DFT results

With r²SCAN, we obtain for Tl substituting for Si at an undissociated 60° dislocation in elemental silicon (Si) (Fd-3m, No. 227) (Burgers vector 1/2⟨110⟩, line along ⟨110⟩, glide plane (111), core structure: glide set, with a 5/7 ring and its core atoms paired along the line, one defect per 15.4 Å of line) a Tl nearest-neighbour distance at the dislocation core (q = -1) of 2.58 Å, a Löwdin atomic charge of Tl at the dislocation core (defect charge state -1) of -0.19 e, a distance from the dislocation core center to the most stable site, q = -1 of 3.6 Å and an excess Voronoi volume, in the undecorated dislocation core, of the lowest-energy site for defect charge -1 of 13.2 %.